DFT results

[DFT-PBEsol] SrScB₄C₄ [P4/m], niobium substituting for scandium, 1 in 4: substitution energy E_sub = 2.07 eV
[SevenNet-l3i5 (machine-learned potential)] Al₂PAs [P3m1], neutral arsenic vacancy defect, 36-atom cell, from the pure elements: energy of formation = 3.51 eV
[HSE06@PBE] CdZnTe₂ [R3m], (112̄0) surface plane, 9.0 Å film: calculated band-gap energy = 2.20 eV
[DFT-r2SCAN] ZnAl2O4 spinel [Fd-3m], Ga substituting for Zn, 12.5% Ga (remark: doubtful): total spin magnetic moment of the cell = 0.481 Bohr magnetons, largest local magnetic moment (spin contribution) = 0.136 Bohr magnetons
[DFT-r2SCAN] TaCrN₂ [P6̄] (remark: doubtful: it includes the strain energy of another functional's geometry): enthalpy of formation = -0.83 eV atom⁻¹
[DFT-PBE] alpha-TeO₂, (001) surface plane, 9.3 Å film: ionization potential (IP) = 4.76 eV
[DFT-PBEsol] Ba₂FeNbO₆ [P4/mmm], neutral argon interstitial defect, 30-atom cell, from the pure elements (remark: not the ground state; doubtful): energy of formation = 7.30 eV
[PET-OMat-S (machine-learned potential)] zircon-type LuPO₄ [I4₁/amd], (110) surface plane, 4.8 Å film: surface energy = 0.87 J/m2